{"compound": "ordered In0.25Ga0.75Te0.5Se0.5", "space_group": "P3m1", "system": "As substitutional on Se (next to 3 Ga), 1/8 substitution", "method": "PBE+D3(BJ)", "computed gap between filled and empty levels [eV]": 0.000}
{"compound": "MnCoB4", "space_group": "Pmm2", "system": "(110) surface, 9.4 Å film", "method": "MACE-MPA-0 (machine-learned potential)", "surface energy [J/m2]": 1.75}